* Hf_Si in NiSi(010) (Ni/Si-terminated, site depth 1.6 Å), axes b < a < c: rev-vdW-DF2 (remark: metastable, as a structure with a displaced host atom lies lower) height of Hf above the clean surface's top atoms -1.39 Å, displacement of Hf from the lattice site 0.42 Å, distance from Hf to the nearest Ni 2.46 Å, distance from Hf to the nearest Si 2.79 Å, Bader charge of Hf 1.46 e, largest displacement of a host atom 0.62 Å